Simulation summary

amorphous In-Ga-Zn-O (In:Ga:Zn = 2:3:1), O atom (bonded to 2 Ga and 1 Zn; to 1 In, 1 Ga and 1 Zn without the defect; 3.64 Å from the defect) at an O vacancy (charge 0; the missing O was bonded to 1 In and 3 Ga; nearest metals In at 1.8 Å, Ga at 2.0 Å, Ga at 2.3 Å, Ga at 2.3 Å and Zn at 3.5 Å) by DFT (r2SCAN) (remark: not checked against measurements; a learned potential made the glass; with the core hole its sign may differ) => initial-state O 1s binding-energy shift (relative to its element's mean in the defect-free film) -0.65 eV, initial-state O 1s binding-energy shift (relative to the same atom without the defect) -0.18 eV
reduced-density amorphous InGaZnO$_4$ (ρ = 4.75 g cm⁻³), O atom (bonded to 2 In and 1 Ga; 2.84 Å from the defect) at interstitial H (charge -1; as H on metal; nearest metals In at 1.9 Å, In at 2.1 Å, In at 2.8 Å, In at 2.8 Å and Zn at 2.9 Å) by LAK on r²SCAN geometries (remark: such values missed their lab check; a learned potential made the glass; the structure isn't a minimum in HSE06; usually not the lowest form at this charge) => quadrupole coupling C_Q of ¹⁷O 3.87 MHz
α-cristobalite SiO$_2$(101) with 4.9 Q3 silanols (single Si-OH) per nm², reaction O-SiCl3* + H2O → O-SiCl2(OH)* + HCl (co-reactant's ligand exchange; following O-H* + SiCl4 → O-SiCl3* + HCl; the grafted Si is bonded to one O of the surface), 1.63 nm² supercell by r²SCAN+rVV10 => zero-point correction to the activation barrier (from the adsorbed state) -0.08 eV, zero-point correction to the transition-state energy (relative to the separated reactants) 0.03 eV, zero-point correction to the adsorption energy before reaction 0.11 eV, zero-point correction to the reaction energy (from the separated reactants to the separated products) -0.03 eV
clean ($\bar{1}$11) surface of monoclinic ZrO$_2$, ordered monolayer of the thiol C12H10S (R-SH → RS* + H*, R = biphenyl-4-yl, H* on a surface anion), molecules packed at 4.51 per nm², 2 to a cell by BEEF-vdW on rev-vdW-DF2 geometries (remark: this kind of calculation missed its lab check; such changes were mostly too negative; protons moved, so the layer isn't quite the equation's product) => change in work function on coating (the step in the vacuum level, with no band bending) -0.93 eV
Sn on Ga's site with added F near the interface of amorphous SiO2 on amorphous InGaZnO4 (model 2), 2.5 Å into the amorphous InGaZnO4 from interface 1 by hybrid DFT (HSE06) (remark: one site in one model; one charge is only metastable; includes a wider rearrangement of the stack; this method missed its lab check) => transition level above valence band of amorphous InGaZnO4 (+1/0) -1.85 eV
elementary step Al(CH$_3$)$_2$Cl* + * → Al(CH$_3$)$_2$* + Cl* on Mo(321) by rev-vdW-DF2 (remark: this method missed its lab check; it probably has a faster way to split; no saddle, as the path falls straight to the products; the top lies below the separated reactants or products) => energy of the proposed path's top above the adsorbed reactant -0.08 eV, energy of the proposed path's top relative to the gas-phase reactant -2.83 eV
the reaction CH3C(C)CH2* → CH3C(C)CH* + H* on Al-terminated RuAl(100) by RPBE//rev-vdW-DF2 => activation barrier from the adsorbed reactant 1.38 eV
fluorinated anatase TiO2(001), with 4.7 terminal F per nm², etch step *TiF + *O + HF(g) + H2O(g) → *TiF-F + *O-H + H2O(g) (HF splitting its H-F bond over TiF and O, with H2O as the proton's relay), 1.28 nm² supercell by r²SCAN+rVV10 (remark: not checked against measurements; a barrierless path may exist; a higher saddle may lie on the way; the saddle covers only a later part of the step) => activation barrier (from the start of the path) 0.03 eV, transition-state energy (relative to the separated reactants) -1.44 eV, overall barrier (largest rise from any state to a later one, desorption included) 0.76 eV
inward diffusion of B at the Co/Si-terminated CoSi(100) surface, 1.3 B atoms/nm², from its most stable site on the surface to that up to 2.15 Å deep by BEEF-vdW + harmonic transition-state theory on rescaled rev-vdW-DF2 geometries and vibrations (remark: not checked against measurements; run without spin, though it may be magnetic) => log10 of the rate constant in s⁻¹ (200 °C) 6.3, log10 of the rate constant in s⁻¹ (300 °C) 7.4, log10 of the rate constant in s⁻¹ (400 °C) 8.3
ordered Ge$_{0.25}$Si$_{0.75}$ (space group P$\bar{4}$m2, no. 115), Cu dopant on a Ge site (Cu$_\text{Ge}$), alloy with ordered site occupancies by r²SCAN with HSE06 band edges (remark: such peaks were too low in GaN; this method missed its lab check on levels) => emission peak if radiative (hole capture at charge -1) 0.35 eV
gas-phase reaction Hf(CH3)2Cp2 + SiH(OSiH3)3 → HfH(CH3)2Cp + Si(OSiH3)3(cyclo[CHCHCHCHCH]), second reactant: a molecular model of a hydride; surface modeled: silica by r²SCAN-D4//ωB97X-D3(BJ) (remark: not checked against measurements) => reaction enthalpy at 298 K 161.3 kJ/mol
gas-phase reaction Si(CH3)3(N(CH3)2) + Si(OCH3)(OSiH3)3 → Si(CH3)3(OCH3) + Si(OSiH3)3(N(CH3)2), second reactant: a molecular model of a methoxy group; surface modeled: silica by PBE0-D3(BJ)//ωB97X-D3(BJ) (remark: not checked against measurements; part of the path wasn't followed, so the barrier may be higher) => activation enthalpy at 298 K (from separated reactants, singlet path) 62.2 kJ/mol
uncharged aqueous species [Ge(H$_3$SiO$_4$)$_2$(OH)$_2$], tetrahedral, singlet, ligand bound by 2 O, protonated at O ×6; ligand, in any protonation state: silicate by ωB97M-V/SMD//B3LYP-D4 with no outer waters => lowest Wiberg bond order from Ge to the ligand's O 0.71, highest Wiberg bond order from Ge to the ligand's O 0.72, lowest Wiberg bond order from Ge to hydroxide 0.79, highest Wiberg bond order from Ge to hydroxide 0.82
H-covered Si(001)-2×1, reaction H* + H* → H2(g) (recombinative desorption) at neighbouring atoms of two dimers in one row (Si-H and C-H), 2.36 nm² cell by r²SCAN+rVV10 (remark: this method missed its lab check on barriers) => activation barrier 3.15 eV, reverse barrier (from the adsorbed products) 0.46 eV
β-Si3N4(0001) with 6.0 Cl and 6.0 NH per nm², (dimethylamino)trimethylsilane adsorbed, 1.50 nm² cell by ωB97M-V//r²SCAN+rVV10 (remark: not checked against measurements) => molecular adsorption energy (negative if bound) -0.47 eV
CCCCC* → CCCC* + C* on the Si-terminated (011) surface of MnP-type RhSi (b < a < c) by rev-vdW-DF2 => C-C distance in the transition state (breaking bond) 2.16 Å, magnitude of the transition state's imaginary frequency (rigid slab) 253 cm-1, net Bader charge on the adsorbate in the transition state -2.85 e, zero-point correction to the forward barrier -0.07 eV
Y-doped wurtzite AlN with Y on 50% of cation sites, unstressed, one Al$_{24}$Y$_{24}$N$_{48}$ SQS, +P to −P along the lowest unconstrained path located, 48 f.u. switched by r²SCAN+rVV10 (remark: not checked against measurements) => switching barrier 30.7 meV per formula unit
gas-phase reaction MoOCl4 + Si(OH)(OSiH3)3 → Mo(OSi(OSiH3)3)(OH)Cl4, second reactant: a molecular model of a lone silanol; surface modeled: silica by PBE0-D3(BJ)//ωB97X-D3(BJ) (remark: not checked against measurements) => reaction enthalpy at 298 K 13.0 kJ/mol
gas-phase ion-pair formation e⁻ + Ru(dmbd)(CO)3 → Ru(CO)3⁻ + dmbd⁺ + e⁻, dmbd: 2,3-dimethylbutadiene by B2GP-PLYP-D3(BJ)//ωB97X-D3(BJ) (remark: not checked against measurements) => thermochemical threshold energy at 0 K 9.52 eV
AuCd-type MoPt, single-crystalline, specularity parameter p = 0, average over crystal orientations by r²SCAN with spin–orbit coupling + a Boltzmann size-effect model (remark: not checked against measurements; its bulk resistivity comes from a calculation that missed its lab check) => square-wire resistivity at 295 K (5 nm wide) 52.3 μΩ cm, square-wire resistivity at 295 K (10 nm wide) 38.1 μΩ cm, square-wire resistivity at 295 K (20 nm wide) 31.1 μΩ cm, square-wire resistivity at 295 K (50 nm wide) 27.1 μΩ cm
an SnS-type monolayer of GeSe, at +4% strain along the armchair axis with the other axis held, uniform polarization reversal at fixed lattice by DFT (LDA) (remark: not checked against measurements) => switching barrier 78.06 meV per 4-atom cell
gas-phase dissociative electron attachment e⁻ + Ga(MeCp)Me2 → Ga(MeCp)Me + CH3⁻ by ωB97M-V//ωB97X-D3(BJ) (remark: not checked against measurements) => thermochemical threshold energy at 0 K 3.06 eV
gaseous Nb(NtBu)H3, name: (tert-butylimido)trihydridoniobium by CCSD(T)//ωB97X-D3(BJ) (remark: not checked against measurements) => vertical ionization energy 10.03 eV, adiabatic ionization energy (the cation is rearranged) 7.78 eV, vertical electron affinity 0.51 eV, adiabatic electron affinity 1.01 eV, anion vertical detachment energy 1.31 eV
sublimation reaction 2 ZnCl$_2$(s) → Zn$_2$Cl$_4$(g), framework structure, space group Pna21, 4 formula units per primitive cell by PBE0-D4//rev-vdW-DF2 (remark: the same calculation in rev-vdW-DF2 missed its lab check on differences between like compounds) => static sublimation energy (no vibrations) 206.5 kJ/mol, sublimation enthalpy at 298 K 201.6 kJ/mol